Computed values

We ran PET-OMat-S (machine-learned potential) on monoclinic MnAg3F7 (Cm, #8) and found that its shear modulus (Hill average) is 9.12 GPa, its Young's modulus (Hill average) is 24.80 GPa, its Poisson's ratio (Hill average) is 0.359, its longitudinal speed of sound in a polycrystal is 2.837 km/s, its transverse speed of sound in a polycrystal is 1.329 km/s and its elastic Debye temperature is 180.8 K.
We ran r2SCAN on the monoclinic GaCuV2 (010) surface (P21/m, #11) (7.8 Å thick layer) and found that its mean distance to the nearest neighbour is 2.472 Å, its distance between the film's outermost nuclei is 6.373 Å and its shortest distance between two atoms is 2.425 Å.
When orthorhombic AlLa3O (Cmcm, #63) is calculated with PBEsol (remark: without LO-TO splitting), the highest zone-center phonon is 310 cm-1.
When tetragonal Sn8CdZnCu6La4 (I-42m, #121) is calculated with WC, the density of states within about 0.4 eV of the Fermi level is 0.302 states/eV per atom.